First-principles data

monoclinic W2BaTeO9 (space group P21), K dopant on a Ba site (K(Ba)) | HSE06 | ε(+1/-1) − Ev 0.95 eV | Ec − ε(+1/-1) 3.66 eV
triclinic Ga27As26N (space group P1), Si dopant on a Ga site (Si(Ga)), site 1a at 0.26 0.52 0.93, in the growth that favours it most | r2SCAN with HSE06 band edges | formation energy in the +1 charge state with the Fermi level at the valence band maximum 1.52 eV | formation energy in the 0 charge state with the Fermi level at the valence band maximum 2.58 eV
InSbS3 (space group Pnma), S on Sb's site | DD-RSH-CAM (remark: further charges may be stable) | ε(+1/-1) − Ev 1.04 eV | Ec − ε(+1/-1) 1.20 eV
MgTe (space group P42/mnm), (100) surface, ending in Mg over Te | r2SCAN+rVV10 | calculated band gap at the surface 2.90 eV
tetragonal MgScY2O(100) (space group P4/mmm), YMg termination above YScO | r²SCAN | work function 3.13 eV
Heusler Co2MnSb (space group Fm-3m), (111) surface, ending in half a plane of Mn over Co | r²SCAN | sphere-integrated magnetic moment of the topmost manganese atoms 3.85 Bohr magnetons | sphere-integrated magnetic moment of the topmost cobalt atoms 1.38 Bohr magnetons
orthorhombic lutetium nickelate(001) (space group Imma), half a layer of Lu termination above half a layer of O, O, half a layer of Lu and 2 Ni | r²SCAN | isotropic part of the surface stress tensor (positive for tension) 1.3 N/m
monoclinic Rh2BaSi9 (space group C2/c), Ga dopant on a Si site (Ga(Si)), site 8f at 0.0 0.34 0.52 | r2SCAN with HSE06 band edges | acceptor ionization energy (0/-1) 0.00 eV | Ec − ε(0/-1) 0.34 eV